Computed values

formula & symmetry & theory & ΔEf [eV/atom] \\
\hline
Ba6Mg2MnHfMo2O18 & Immm, orthorhombic & r²SCAN+U & -2.9 \\